First-principles data

According to LAK on r²SCAN geometries, an O atom (bonded to 1 In and 3 Zn; 3.57 Å from the defect) at interstitial H (charge -1; as a hydroxyl; nearest metals Zn at 2.5 Å, In at 2.6 Å, In at 2.8 Å, Zn at 2.8 Å and In at 3.5 Å) in non-crystalline In-Zn oxide of metal composition In:Zn = 1:1 (remark: such values missed their lab check; a learned potential made the glass; it may ionize in a larger cell; metals trap two of the electrons, and in HSE06 such forms are almost never as stable as charge +1; includes a lasting rearrangement of the glass) has a nuclear quadrupole coupling constant C_Q of ¹⁷O of -2.80 MHz.

According to rev-vdW-DF2, CH2CHCH(ads) → CH2CCH(ads) + H(ads) on the Rh(100) surface (remark: this method missed its lab check) has an activation energy from the adsorbed reactant of 0.24 eV.

At the HSE06 on r²SCAN geometries level, the F-43m phase of BAs with Te-for-As substitution at 3.12% of the As positions (doping level 1.1×10²¹ cm⁻³) (periodic array of neutral dopants, at the undoped r2SCAN lattice, no spin-orbit coupling) (remark: this method missed its lab check) shows a theoretical ΔE_g on doping (host-like band edges) of -0.062 eV.

At the ωB97X-D3(BJ) level, the prereaction complex for gas-phase formation of Ga(C2H5)(OH)2 and C2H6 from Ga(C2H5)2(OH) and H2O by protonolysis (singlet) shows a H–C distance (bond formed in the reaction) of 3.13 Å and a MBO of the H–C bond that forms in the reaction of 0.00.

At the HSE06-D3//r²SCAN+rVV10 level, Cl2/fluorinated m-ZrO2(-111) (18.0 F nm⁻²) (coverage 0.75 per nm², intact) (remark: not checked against measurements; the surface is metastable, as it has a lower form) shows an electronic adsorption energy ΔE_ads, exothermic negative of -0.38 eV.

At the r2SCAN meta-GGA level, an O atom (bonded to 3 In; to 3 In and 1 Ga without the defect; 2.69 Å from the defect) at interstitial H (charge -1; as a hydroxyl; nearest metals Ga at 2.3 Å, In at 2.4 Å, Ga at 2.6 Å, In at 2.6 Å and In at 3.4 Å) in non-crystalline In-Ga oxide of metal composition In:Ga = 3:1 (remark: such values missed their lab check; a learned potential made the glass; it may ionize in a larger cell; metals trap two of the electrons, and in HSE06 such forms are almost never as stable as charge +1) shows a nuclear quadrupole coupling constant C_Q of ¹⁷O of 6.02 MHz and an asymmetry η_Q of the quadrupole coupling tensor of 0.21.

According to r2SCAN meta-GGA, oxygen vacancy near the Al2O3/Ge(001) interface (0.4 Å into the amorphous Al2O3 from interface 1, the upper (001) face of Ge against Al2O3) (remark: one site in one model; one charge is only metastable; includes a wider rearrangement of the stack; the carrier is trapped on other atoms nearby; its rebonding leaves an atom further out short of a bond; the same calculation in HSE06 missed its lab check) has a 0/-1 trap level above the germanium valence band edge of 0.71 eV, a 0/-2 trap level above the germanium valence band edge of 0.56 eV and a -1/-2 trap level above the germanium valence band edge of 0.40 eV.

At the transition-state theory with Eckart tunneling on ωB97M-V//ωB97X-D3(BJ) level, the gas-phase conversion of Ti(CH3O)Br3 to Ti(CH3O)2Br2 via protonolysis by CH3OH with release of HBr (remark: this method missed its lab check on rates) shows a log10(k_∞/cm³ molecule⁻¹ s⁻¹) at 100 °C of -16.8, a log10(k_∞/cm³ molecule⁻¹ s⁻¹) at 200 °C of -16.3, a log10(k_∞/cm³ molecule⁻¹ s⁻¹) at 300 °C of -15.9 and a log10(k_∞/cm³ molecule⁻¹ s⁻¹) at 400 °C of -15.6.

At the r2SCAN meta-GGA level, Sr on Hf's site next to a vacancy of O in monoclinic HfO2 (space group P21/c) (in its lowest form at each charge) (remark: not checked against measurements) shows a ΔV_rel (q = -2, E_F = E_V) of 10.9 Å^3, an Ω_rel for q = -2 with E_F at the conduction-band minimum of 9.1 Å^3, a dE_f/dε_∥ ((001) biaxial strain, tension positive, charge state -2, E_F = E_VBM) of -252 meV/% and a strain derivative of the defect formation energy under uniaxial tension along [100], charge state -2, Fermi level at the VBM of -124 meV/%.

At the RPBE on rescaled r²SCAN geometries level, a free-standing wire, 1.54 nm across and running along [110], of Ta (space group #229) (48 atoms per repeat, 300 K, current along the wire) (remark: not checked against measurements; functionals differ widely on its moments) shows a ballistic Landauer conductance of 11.6 G₀, a ballistic conductance per unit cross-sectional area of 0.476 ×10¹⁵ S/m², a conductance per unit cross section relative to bulk in the ballistic limit of 0.282 and a conductivity ratio σ/σ_bulk assuming equal, constant relaxation times of 0.0934.

At the HSE06 (partly with r²SCAN force constants) + T-matrix and Boltzmann transport level, a boron atom occupying an oxygen lattice site (B(O)) in cubic In2O3 (charge +5, B relaxed off the site, like an interstitial beside a vacancy, no free-carrier scattering) (remark: the same calculation in r2SCAN missed its lab check on dopants that give free carriers; the defect's scattering is probably a little low) shows a lattice thermal conductivity (LTC) with 1 × 10^17 defects/cm^3 at room temperature of 12.7 W/mK, a κ_ph (T = 300 K, n_def = 1 × 10¹⁸ cm⁻³) of 12.7 W/mK, a κ_ph (T = 300 K, n_def = 1 × 10¹⁹ cm⁻³) of 11.8 W/mK and a lattice thermal conductivity at room temperature for a defect concentration of 1 × 10²⁰ cm⁻³ of 8.40 W/mK.

According to r²SCAN on r²SCAN+rVV10 geometries, heavily Zn-doped γ-InSe (R3m), [Zn] = 5.3×10²⁰ cm⁻³ (3.12% of In sites) (bulk layered crystal, periodic array of neutral dopants, site beside 3 Se and 1 In (in its layer's lower half, along z), at the undoped r2SCAN+rVV10 lattice, site symmetry 3m, no spin-orbit coupling) (remark: the same calculation in HSE06 missed its lab check; another form is close in energy, and other methods may prefer it) has a theoretical ΔE_g on doping (host-like band edges) of -0.045 eV.

According to rev-vdW-DF2, the surface reaction CHCN* → CH* + CN* on η2 CuAl(001) (Al/Cu termination, b < c < a setting) (remark: this method missed its lab check) has an activation energy from the adsorbed reactant of 2.12 eV.

According to ωB97M-V/SMD//B3LYP-D4 with no outer waters, [Mn(C4H5O6)(H2O)4]⁺(aq) (octahedral, sextet, ligand bound by 1 alcohol OH and 1 carboxyl O, protonated at alcohol O, carboxyl O and coordinated alcohol O; ligand, in any protonation state: L-tartrate) has a WBI(Mn–O_carboxyl) of 0.20, a Mn–ligand alcohol OH Wiberg bond index of 0.12, a lowest Mn–OH2 Wiberg bond index of 0.15 and a WBI_max(Mn–OH₂) of 0.16.

At the r²SCAN+rVV10 level, antipolar orthorhombic Pbca Hf0.25Zr0.75O2 with a titanium cation fraction of 3.12% (stress-free, one quasi-random Zr24Hf7TiO64 cell) (remark: not checked against measurements) shows a shortest pseudocubic lattice parameter of 5.013 Å, a b_pc (a_pc ≤ b_pc ≤ c_pc) of 5.068 Å and a longest pseudocubic lattice parameter of 5.242 Å.

At the r2SCAN meta-GGA level, a Ga atom (bonded to 4 O; 3.30 Å from the defect) at interstitial H (charge -1; as a hydroxyl; nearest metals Zn at 2.4 Å, Zn at 2.5 Å, Zn at 2.5 Å, Zn at 2.8 Å and Zn at 3.1 Å) in non-crystalline Ga-Zn oxide of metal composition Ga:Zn = 1:5 (remark: such values missed their lab check; a learned potential made the glass; it may ionize in a larger cell; metals trap two of the electrons, and in HSE06 such forms are almost never as stable as charge +1) shows a ⁷¹Ga quadrupole coupling C_Q (eQV_zz/h) of -13.0 MHz and an asymmetry η_Q of the quadrupole coupling tensor of 0.66.

At the rev-vdW-DF2//r²SCAN+rVV10 level, the reaction 1/2 H2(g) → H(surface) on Ge(110), with one H on each top Ge atom, after adsorbing 4.4 H per nm² (1.36 nm² cell) (remark: r2SCAN+rVV10 missed its lab check on metals; a rebuilt layer, which a real surface needn't reach) shows an average reaction energy from zero to this coverage of 0.20 eV.

At the r2SCAN meta-GGA level, an O vacancy near the interface of SiO2 on 4H-SiC(1-100) (4.4 Å into the amorphous SiO2 from interface 1, at a site bonded to 2 Si) (remark: one site in one model; the same calculation in HSE06 missed its lab check) shows a +2/0 CTL referenced to the 4H-SiC VBM of 0.17 eV.

According to ωB97M-V//r²SCAN+rVV10, the ligand transfer F* + AlCl(CH3)2 → Cl* + AlF(CH3)2, which hands Cl to a top Al atom (originally bonded to 5 F) on α-phase AlF3(11-20) (1.39 nm² cell) (remark: not checked against measurements) has an E_ads before reaction (negative = bound) of -1.95 eV, a net reaction energy including product desorption, relative to the separated reactants of 0.02 eV, an E(adsorbed products) − E(separated reactants) of -2.01 eV and a ΔE_des of the gaseous product of 2.03 eV.

According to r²SCAN+rVV10, an F atom (bonded to Si of the surface; one of 2 alike) of reacted XeF2 (split into Xe (on Si) and 2 × F (on Si)) on bare β-Si3N4(0001) (coverage 0.67 per nm²) (remark: the surface is metastable, as it has a lower form; other products may be lower) has a r(F_ads–Si_surf) of 1.57 Å and a height above the topmost non-hydrogen atom of the adsorbate-free surface of 1.1 Å.

According to r²SCAN ΔSCF on r²SCAN+rVV10 geometries, a C atom (in C4H12NSi; bonded to 2 H, N and C; one of 2 alike) of the adsorbed product of the step SiH2(NEt2)2 → SiH2(NEt2)* + NEt2* on bare TiN(100) (coverage 0.86 per nm²) (remark: not checked against measurements; the program warned about the relaxation's electronic state; the product may have lower forms; the hole is probably overscreened in this small cell) has a core-level C 1s binding-energy shift (relative to C bonded to 2 H, N and C in gaseous SiH2(NEt2)2, after adding the adsorbate-free surface's work function) of -1.33 eV and a final-state (screening) part of the C 1s shift (relative to C bonded to 2 H, N and C in gaseous SiH2(NEt2)2, after adding the adsorbate-free surface's work function) of -1.73 eV.

At the r²SCAN on r²SCAN+rVV10 geometries level, a surface As atom (bonded to 2 Ga and As; 1.0 Å above the adsorbate-free surface's top heavy atom) beside reacted SF6 (split into F3S (with no bond to the surface) and 3 × F (on Ga)) on bare GaAs(110) (coverage 0.74 per nm²) (remark: other products may be lower) shows a Q_Bader of As (ground state) of -0.28 e and a net Bader charge of the core-ionized arsenic atom, core-hole charge included of -0.43 e.

At the HSE06-D3(BJ)//r²SCAN+rVV10 level, the reaction Cr* + 3 F* + SiCl4(g) → Cr vacancy + CrF2Cl(g) + SiFCl3(g) at a top Cr atom (originally bonded to 5 F) on fivefold site of CrF3(01-12) (1.27 nm² cell) (remark: r2SCAN+rVV10 missed its lab check on which materials etch; includes a rearrangement of the surface) shows an overall reaction energy per atom removed of 5.21 eV.

According to r²SCAN ΔSCF on r²SCAN+rVV10 geometries, a C atom (bonded to H, 2 C and Mo, and to Ru of the surface; C-C 1.43 Å, C-Mo 2.38 Å, C-surface Ru 2.49 Å) of intact adsorbed Mo(C6H6)2 on pristine Ru(0001) (coverage 0.99 per nm²) (remark: its lab check passed, but had no case like this; partly dissociated, with a bond stretched by over 18%; at best metastable, as a reacted form is lower) has an E_B(C 1s) (E_F = 0, calibrated to one experimental line) of 284.62 eV.